First-principles data

Task: estimate the HSEsol result for NaAlGeSe₄ (I4̄) (remark: doubtful).
Answer: hole mass (harmonic mean over directions) 1.246 m_e

Q: What does DFT-LDA give for W3MoGe2Si6 (Pm) (+3% uniaxial strain along [010])?
A: The calculated band gap is 0.00 eV.